Q: What does PBEsol ΔSCF on r2SCAN geometries give for a Zr atom (bonded to 7 O at 2.06 to 2.34 Å and 1 N at 2.64 Å; 2.5 Å into the amorphous ZrO2 from the electrode's outer plane) in a stack of TiN(001)/a-ZrO2/TiN(001) stack with 5.2 extra O atoms per nm² (remark: atoms' shifts narrowly missed their lab check; one small model of the interface; the oxide's binding energies are probably too high)?
A: The E_B^F(Zr 3d, solid) − E_B^V(Zr 3d, ZrF4 gas) is -9.28 eV.